DFT results

iron monosilicide (FeSi) [P2₁3, #198], cell parameters taken from RuSi / DFT-PBE / total magnetic moment per atom: 0.5 μB/atom [measured: unstrained FeSi (phase not stated): saturation moment per atom 0.1 μB (5 K, disordered alloy, per Fe atom, magnetisation measurements)]
Cs1 F4 K1 Mn1 [I4mm, #107], cell parameters taken from RbKMnF₄ / PBEsol+U / total magnetic moment per atom: 0.7 μB/atom
iron(II) oxide (FeO) [Fm3̄m, #225], ε_[111] = +3%, uniaxial / DFT-r2SCAN / total magnetic moment per atom: 2.0 μB/atom
Co1 Ge1 W1 [P6̄2m, #189] / DFT (LDA) / total magnetic moment per atom: 0.0 μB/atom
theta-iron carbide, ε_[001] = +2%, uniaxial / RPBE / total magnetic moment per atom: 1.5 μB/atom [measured: unstrained Fe3C (cementite, Pnma): saturation moment per atom 1.2 μB (291 K, average per Fe atom at 18 C)]
tetragonal Mn2Sb [P4/nmm] / WC (remark: not the ground state) / total magnetic moment per atom: 2.2 μB/atom [measured: saturation moment per atom 0.627 μB (0 K, absolute saturation)]
Mg1 O6 Re1 Sr2 [Fm3̄m, #225] / DFT-PBE / total magnetic moment per atom: 0.1 μB/atom
bismuth ferrite (BiFeO₃) [R3c, #161], (0001) in-plane biaxial strain of -1.5% / DFT-PBEsol (remark: not the ground state) / total magnetic moment per atom: 0.6 μB/atom [measured: BiFeO3 (perovskite): saturation moment per atom 0.01 μB (in a saturating field, 5 K, weak ferromagnetism of canted antiferromagnet, epitaxial film, SQUID magnetometry)]
Bi1 Fe1 O6 Pb2 [Fm3̄m, #225] / LDA+U (remark: not the ground state) / total magnetic moment per atom: 0.3 μB/atom
Cr2PtSe2Te4 [P3m1], +3% biaxial strain in the (0001) plane, other dimensions held / rev-vdW-DF2 / total magnetic moment per atom: 0.6 μB/atom
Co2 Fe3 Pt1 [P2/m, #10], (001) in-plane biaxial strain of +1.5% / revTPSS / total magnetic moment per atom: 2.0 μB/atom
Sr2IrNiO6 [I4/m], at 16 GPa / r2SCAN+rVV10 (remark: doubtful: the run may have ended in a false, metastable or unconverged electronic or spin state) / total magnetic moment per atom: 0.0 μB/atom
MnFe2Pd4Ni5 [Pmm2] / TPSS / total magnetic moment per atom: 1.2 μB/atom
iron digermanide (FeGe₂) [P4/mmm, #123] / DFT-r2SCAN / total magnetic moment per atom: 0.6 μB/atom
VFeO3 [R-3] / PBE+U / total magnetic moment per atom: 0.6 μB/atom [measured: VFeO3 (phase not stated): saturation moment per atom 0.03 μB (4.2 K, at 11 kG, weak net moment, vibrating coil magnetometer)]
quadruple perovskite BiMn₇O₁₂ [Cm, #8] / DFT-r2SCAN / total magnetic moment per atom: 1.4 μB/atom
Cd1 Co1 [P6̄m2, #187] / DFT-PBE / total magnetic moment per atom: 0.7 μB/atom
Fe4 Mn1 Ni5 [P2/m, #10] / DFT-PBE / total magnetic moment per atom: 1.5 μB/atom
Cd1 Co1 O3 [P4/mmm, #123], initially P4/mmm / PW91 / total magnetic moment per atom: 0.5 μB/atom
Al2 C1 Fe6 [P4/mmm, #123] / DFT-PBEsol / total magnetic moment per atom: 1.1 μB/atom
vanadium monosulfide (VS) [Fm3̄m, #225] / DFT (LDA) (remark: not the ground state) / total magnetic moment per atom: 0.7 μB/atom
As2 Sr1 V1 [P2₁/c, #14] / vdW-DF-cx / total magnetic moment per atom: 0.2 μB/atom
VSn2S6 [P-3m1], -3% uniaxial strain along [11-20] / DFT (LDA) / total magnetic moment per atom: 0.1 μB/atom
Cr2 O6 V1 [P4₂/mnm, #136] / DFT-PBE / total magnetic moment per atom: 0.6 μB/atom